Simulation summary

| formula | symmetry | theory | remark | formation energy per atom [eV atom⁻¹] |
|---|---|---|---|---|
| Al4Co3Cu | No. 47 | PBEsol | - | -0.5 |
| Ba2MgMnO6 | No. 225 | rMS-RPBEl | doubtful: it includes the strain energy of another functional's geometry | -2.0 |
| ordered In0.5Ga0.5As | No. 25 | HSE06 | doubtful: it includes the strain energy of another functional's geometry | 0.0 |
| Co7PdNi2 | P3m1 | SevenNet-l3i5 (machine-learned potential) | - | 0.0 |
| Br6K2LiSc | No. 124 | LDA | - | -2.0 |
| CdIn4P4Se | R3m | PBEsol | - | -0.3 |
| Au2CuSn3 | No. 167 | PBEsol | - | -0.2 |
| Hf3O8W | No. 115 | optB88-vdW | doubtful: it includes the strain energy of another functional's geometry | -3.3 |
| CuInSn | No. 166 | PET-OMat-S (machine-learned potential) | - | 0.1 |
| Al2C3MgNb6 | No. 9 | HSE06 | doubtful: it includes the strain energy of another functional's geometry | -0.6 |
| KOP2RbSc2 | No. 107 | r2SCAN | - | -1.7 |
| Al4Gd2NiSi2 | No. 139 | MS-B86bl | doubtful: it includes the strain energy of another functional's geometry | -0.6 |
| PuSi3 | Pm-3m | PBEsol | not the ground state | -0.5 |
| HNiSe2 | Pmn21 | r2SCAN+rVV10 | - | -0.2 |
| Ga4NAs2P | R3m | AM05 | doubtful: it includes the strain energy of another functional's geometry | -0.2 |
| Mn2PdPt | No. 47 | N12 | not the ground state; doubtful: it includes the strain energy of another functional's geometry | -0.1 |